Calculated properties

MACE-MPA-0 (machine-learned potential) run on PbHgZn2S4 (space group R3m) (remark: without LO-TO splitting) finished: highest zone-center phonon = 307 cm-1
r2SCAN+D3(BJ) run on orthorhombic Na2MgCl4 (space group Cmmm) (remark: without LO-TO splitting) finished: highest zone-center phonon = 308 cm-1
PBEsol run on In2Ga3AsSb4 (space group R3m) (remark: without LO-TO splitting) finished: highest zone-center phonon = 239 cm-1
LDA run on MgSr2Sb2 (space group P-3m1) (remark: without LO-TO splitting) finished: highest zone-center phonon = 158 cm-1
PBEsol run on tetragonal TiRh4Al3 (space group P4/mmm) (remark: without LO-TO splitting) finished: highest zone-center phonon = 374 cm-1
r²SCAN run on In3Al2P4N (space group Imm2) (remark: without LO-TO splitting) finished: highest zone-center phonon = 480 cm-1
HSEsol run on hcp Hf, biaxially strained by +1% in the (10-10) plane, cell otherwise fixed (remark: without LO-TO splitting) finished: highest zone-center phonon = 96 cm-1
PET-MAD-S 1.6 (machine-learned potential) run on Sc2In2S (space group R-3m) (remark: without LO-TO splitting) finished: highest zone-center phonon = 351 cm-1
PET-OMAD-S (machine-learned potential) run on SrMgAg5 (space group I-4m2), +1.5% uniaxial strain along [001], other dimensions held (remark: without LO-TO splitting) finished: highest zone-center phonon = 259 cm-1
PET-OMAD-S (machine-learned potential) run on Mg3RhAg2 (space group P4/mmm) (remark: without LO-TO splitting) finished: highest zone-center phonon = 306 cm-1
HSE06 run on monoclinic Ta2Nb7 (space group C2/m) (remark: without LO-TO splitting) finished: highest zone-center phonon = 191 cm-1
BEEF-vdW run on trigonal GeInSbSe (space group P3m1), in the unit cell of GeGaSbSe (remark: without LO-TO splitting) finished: highest zone-center phonon = 253 cm-1
PBEsol run on tetragonal TaZr2CN2 (space group I4mm) (remark: without LO-TO splitting) finished: highest zone-center phonon = 621 cm-1
PBEsol run on rhombohedral MgCd3Pb2O8 (space group R-3m) (remark: without LO-TO splitting) finished: highest zone-center phonon = 565 cm-1
r²SCAN run on monoclinic In3Ga3Sb2P4 (space group Cm) (remark: without LO-TO splitting) finished: highest zone-center phonon = 343 cm-1
PBEsol run on orthorhombic TiCuAl (space group Imma) (remark: without LO-TO splitting) finished: highest zone-center phonon = 499 cm-1
SevenNet-0 (machine-learned potential) run on rhombohedral Mg2Zn5Se2Te5 (space group R3m) (remark: without LO-TO splitting) finished: highest zone-center phonon = 294 cm-1
PBEsol run on orthorhombic ordered InAs0.5Sb0.5 (space group Pmn21) (remark: without LO-TO splitting) finished: highest zone-center phonon = 210 cm-1
PBEsol run on orthorhombic ordered Ba0.75Ca0.25Te (space group Cmmm) (remark: without LO-TO splitting) finished: highest zone-center phonon = 155 cm-1
r²SCAN run on cubic IrPdCuGa (space group F-43m), +1% equibiaxial strain in (001) (remark: without LO-TO splitting) finished: highest zone-center phonon = 210 cm-1
Hartree-Fock run on tetragonal YCuOSe (space group P4/nmm), under 5 GPa pressure (remark: without LO-TO splitting) finished: highest zone-center phonon = 560 cm-1
r²SCAN run on orthorhombic Mn2SnS4 (space group Cmmm), +1.5% [010]/[100] shear strain (remark: without LO-TO splitting) finished: highest zone-center phonon = 307 cm-1
HSE06 run on KIrS2 (space group P-3m1) (remark: without LO-TO splitting) finished: highest zone-center phonon = 350 cm-1
EAM (force field) run on Ta2WMo3 (space group Amm2) (remark: without LO-TO splitting) finished: highest zone-center phonon = 245 cm-1
PBEsol run on ferroelectric LiTaO3 (space group R3c), +4.5% biaxial strain in the (0001) plane (remark: without LO-TO splitting) finished: highest zone-center phonon = 894 cm-1
vdW-DF-C09 run on Ba2CN2I2 (space group C2/m) (remark: without LO-TO splitting) finished: highest zone-center phonon = 1959 cm-1
SOGGA run on tetragonal ordered In0.5Ga0.5Sb (space group P-4m2), +3.6% [110]/[001] shear strain (remark: without LO-TO splitting) finished: highest zone-center phonon = 210 cm-1
HSE06 run on monoclinic PbZn3Se2Te2 (space group Cm), in the unit cell of CdZn3Se2Te2 (remark: without LO-TO splitting) finished: highest zone-center phonon = 226 cm-1
PET-OMAD-S (machine-learned potential) run on cubic RhCuAl6 (space group Fm-3m) (remark: without LO-TO splitting) finished: highest zone-center phonon = 403 cm-1
r²SCAN run on trigonal Ba3Fe2PbO9 (space group P-3m1) (remark: not the ground state; without LO-TO splitting) finished: highest zone-center phonon = 631 cm-1
PBEsol run on monoclinic Ca2Sn3Al (space group Cm), in the unit cell of Ca2Ga3Al (remark: without LO-TO splitting) finished: highest zone-center phonon = 342 cm-1
MACE-MPA-0 (machine-learned potential) run on rhombohedral Ga4BAs5 (space group R3m), +0.5% axial strain in the [11-20] direction (remark: without LO-TO splitting) finished: highest zone-center phonon = 427 cm-1